First-principles data

Q: What does r2SCAN+rVV10 give for the reaction Al-O + H2O → Al-OH + H-O of one molecule with one Al-O bond in amorphous LaAlO3 (at one 1.71 Å bond picked for a low transition state, with the attacked Al bonded to 4 O, and the leaving O to 1 Al and 2 La at angles of 128° and 130° to the bond, before the molecule comes) (remark: a learned potential made the glass)?
A: The net atomic charge on the attacked Al (Bader) is 2.46 e and the Bader charge on the leaving O atom is -1.54 e.